DFT results

## Ge6S3SeTe2 (P1)
DFT-PBEsol results
cell parameter a: 3.942 Å
lattice constant b: 7.271 Å
c-axis lattice parameter: 10.26 Å

## SrCu2O4 (I41/a), S substituting for O, 1 in 16
DFT-HSE06 results
cell parameter a: 6.065 Å
c-axis lattice parameter: 9.512 Å
mean dopant-site bond length (CN = 2): 2.104 Å
lattice volume change on a per-atom basis: 4.427 %

## Zr4AuAg (P4/mmm, no. 123)
DFT-r2SCAN results
cell parameter a: 3.282 Å
c-axis lattice parameter: 11.82 Å
crystal density: 8.733 g/cm3
average nearest-neighbour interatomic distance: 3.003 Å
closest atom–atom distance: 2.986 Å

## Sc3Ru2Cu (P4/mmm, no. 123)
DFT-r2SCAN results
cell parameter a: 3.237 Å
c-axis lattice parameter: 9.470 Å